Computed values

According to transition-state theory on r2SCAN+rVV10 (no better than guessing on published processes), the initial uptake of tricarbonyl(trimethylenemethane)ruthenium after the inhibitor 1,2,4-triazole (100 Pa; a layer with a one-molecule gap in each cell wherever it stays) on uncovered Ru(0001) compared with a SiOCH surrogate, methylated amorphous SiO2 carrying 2.8 Si-bound CH3 and 1.4 OH per nm² (precursor at 10 Pa) (remark: this method missed its lab check on sticking probabilities; first steps on ideal surfaces, not a film's selectivity; one patch of a glass that a learned potential made; the limits are for a further step that takes 1 s or no time; the slab may have a lower form; this approach missed its lab check on selectivity; uptake on Ru(0001) is rough; uptake on SiOCH may be too low) has a lower estimate of log10 of the relative uptake rate, Ru(0001) vs. SiOCH, at T = 250 °C of 9.7, a lower estimate of log10 of the relative uptake rate, Ru(0001) vs. SiOCH, at T = 350 °C of 8.9, an upper limit of log10 of the uptake rate on Ru(0001) over that on SiOCH at 250 °C of 11.1 and an upper limit of log10 of the uptake rate on Ru(0001) over that on SiOCH at 350 °C of 12.2.

At the r2SCAN ΔSCF on HSE06 geometries level, a Zn atom (bonded to 4 O at 1.87 to 2.11 Å; 4.0 Å from the defect's centre; 1.3 Å into the amorphous HfO2 from the interface) at an O vacancy with added F (charge +1; 0.8 Å into the amorphous InGaZnO4 from the interface) in a stack of amorphous HfO2 on amorphous InGaZnO4 (remark: atoms' shifts narrowly missed their lab check; one small model of the interface; includes a wider rearrangement of the stack; atoms move off their sites) shows a Zn 2p core-level shift relative to the same atom in the defect-free structure of 0.23 eV.